crystal; space group; case; method; distance from Sn to P (the 4 nearest P) [Å]; stretching force constant between Sn and P (the 4 nearest P) [eV/Å²]
zinc-blende BP; F-43m; Sn on B's site, charge +1; r²SCAN; 2.32; 15.6